Task: estimate the r2SCAN meta-GGA result for tetragonal Sn2Ga2Ti in P4/nmm, No. 129.
Answer: formation energy -0.2 eV per atom

Q: What does r2SCAN meta-GGA give for tetragonal GaNiMn2 in P4/nmm, No. 129?
A: The formation energy is -0.2 eV per atom.

Task: estimate the r2SCAN meta-GGA result for orthorhombic CuNbO5C in Pccn, No. 56.
Answer: formation energy -1.8 eV per atom

Q: What does r2SCAN meta-GGA give for tetragonal W5Si2 in P4/mmm, No. 123?
A: The formation energy is -0.1 eV per atom.